Calculated properties

Compound & Space group & Functional & Average volume per atom [Å³/atom] \\
\hline
PbCd$_2$Se$_2$S$_2$ & Fmm2 & PET-OMAD-S (machine-learned potential) & 27.5 \\